First-principles data

We ran GW (G0W0@r2SCAN) on Li2HgSnSeTe3 (space group Cm) and found that its theoretical band gap is 1.52 eV.
When Ba3Sn2O7 (space group Cmmm) (-1% isotropic strain within the (001) plane) is calculated with DD-RSH-CAM, the theoretical band gap is 4.83 eV.
When GaAl5 (space group P-3m1) is calculated with HSE12, the theoretical band gap is 0.00 eV.
When V2MoCr (space group Fm-3m) (+0.75% uniaxial strain along [110]) is calculated with revTPSS, the theoretical band gap is 0.00 eV.
We ran r²SCAN on ilmenite nickel(II) titanate (space group R-3) (uniaxial strain ε = -0.5% along [0001]) (remark: not the ground state) and found that its theoretical band gap is 2.16 eV.
When MgSnBr6 (space group R-3) (-1.5% isotropic strain within the (0001) plane) is calculated with DFT-LDA, the theoretical band gap is 1.18 eV.
When gamma-TiCu ([100]–[001] shear strain: +3%) is calculated with r²SCAN, the theoretical band gap is 0.00 eV.
We ran HSE on B2 VRu (+1% isotropic strain within the (110) plane) and found that its theoretical band gap is 0.00 eV. Experimentally, unstrained VRu (CsCl type, Pm-3m) has a band gap of 0 eV (a metal, no gap).